Simulation summary

Formula & Space group & Theory & Result \\
\hline
Rb2PtNpO6 & I4/mmm & r2SCAN & unscreened plasma energy of the conduction electrons 1.64 eV; lowest plasmon energy 21.45 eV; total solar absorptance of an opaque surface 75 %; fraction of daylight transmitted by a 10-nm-thick film 67 %; avg. Im ε$_{inter}$ for λ from 800 to 2500 nm 5.2 \\
Ra$_2$MgPtO$_6$ & #225 & r2SCAN & mean atomic volume 13.8 A^3/atom \\
SrGe$_2$As$_2$ & #105 & r2SCAN+rVV10 & effective mass of conduction electrons within the a–b plane 0.28 m0; m$_e$*[001] 1.0 m0 \\
KOsBr$_6$ & #166 & r2SCAN+rVV10 & hull distance 23 meV atom⁻¹; cohesive energy 2.96 eV/atom; crystallographic density D$_x$ 4.79 g/cm3; formation energy with SOC -0.659 eV/atom \\